First-principles data

Within rev-vdW-DF2, a single Zr adatom on one-layer MoS₂ (remark: the same calculation in r2SCAN+rVV10 missed its lab check on metal adatoms; the adatom is metastable, as it's lower once it enters or rearranges the surface) is found to have an adsorption energy from the free atom (negative if bound) of -3.357 eV.
the reaction Ta(N(CH3)2)(NH)* → Ta(NH)* + N(CH3)2* on N-terminated ε-TaN(10-11) was studied in r2SCAN+rVV10//rev-vdW-DF2 (remark: the same calculation in rev-vdW-DF2 missed its lab check), where its activation barrier from the adsorbed reactant equals 0.88 eV.